First-principles data

a-InGaZnO4, O atom (bonded to 1 In and 3 Zn; 3.33 Å from the defect) at an O vacancy (charge 0; the missing O was bonded to 1 In and 3 Zn; nearest metals Zn at 1.6 Å, In at 1.7 Å, Zn at 1.8 Å, Zn at 2.8 Å and Zn at 3.3 Å) by r²SCAN (remark: not checked against measurements; a learned potential made the glass; includes a lasting rearrangement of the glass; with the core hole its sign may differ) -> initial-state O 1s binding-energy shift (relative to its element's mean in the defect-free film) 0.15 eV, initial-state O 1s binding-energy shift (relative to the same atom without the defect) 0.04 eV